Simulation summary

Crystal	Space group	System	Functional	Remark	Surface energy per unit area [J/m^2]
(11-20) trigonal Li3AcBi2 surface	P-3m1	4.8 Å thick layer	HSE06	-	0.57
Cs2LiIrBr6	P-3m1	(11-20) surface, 11.2 Å film	r2SCAN	-	0.18
(001) B27 iron monoboride surface	-	7.9 Å thick layer	PBEsol	-	3.29
(010) orthorhombic BaCaCdAs2 surface	Cmc21	8.8 Å thick layer	r2SCAN+D3(BJ)-ATM	-	0.80
(10-10) hexagonal Y3AuAl3Si2 surface	P-62m	6.0 Å thick layer	HSE06	doubtful: it includes the strain energy of another functional's geometry	1.17
(11-20) rhombohedral Ru3PtAl4 surface	R-3m	8.4 Å thick layer	r2SCAN+SOC	doubtful: it includes the strain energy of another functional's geometry	2.42
(100) tetragonal NbW8 surface	I4/mmm	14.3 Å thick layer	r2SCAN	-	4.35
(10-10) rhombohedral FrKI2 surface	R-3m	9.0 Å thick layer	r2SCAN+SOC	doubtful: it includes the strain energy of another functional's geometry	0.20
(110) tetragonal ordered Mg0.5Zn2.5Hf2 surface	P4/mmm	6.9 Å thick layer	optPBE-vdW	doubtful: it includes the strain energy of another functional's geometry	1.50
(100) tetragonal PtPd3Ni4 surface	I4/mmm	7.5 Å thick layer	PET-OMat-S (machine-learned potential)	-	1.84
(110) cubic ScAu surface	Pm-3m	9.5 Å thick layer	HSE06	doubtful: it includes the strain energy of another functional's geometry	1.23
(10-10) hexagonal Mg2MnNi3 surface	P63/mmc	4.2 Å thick layer	r2SCAN	-	1.65
(001) orthorhombic TiCoAl surface	Cmcm	10.0 Å thick layer	MS-PBEl	doubtful: it includes the strain energy of another functional's geometry	2.16
(001) monoclinic HfTi4C2N3 surface	C2/m	14.5 Å thick layer	r2SCAN	-	2.50
(100) orthorhombic PbCdSnTe3 surface	Imm2	8.8 Å thick layer	PET-OMat-S (machine-learned potential)	-	0.19
(10-10) hexagonal Ag3In surface	P63/mmc	10.2 Å thick layer	PBEsol+D3(BJ)	doubtful: it includes the strain energy of another functional's geometry	1.44